{"formula": "ZrSSe on MoSSe", "xc": "HSE06 with r2SCAN's spin-orbit shift", "computed lower sheet's gap [eV]": 1.94, "computed upper sheet's gap [eV]": 1.38}
{"formula": "MoSTe on PdSe2", "xc": "HSE06 with r2SCAN's spin-orbit shift", "computed lower sheet's gap [eV]": 2.25, "computed upper sheet's gap [eV]": 1.49}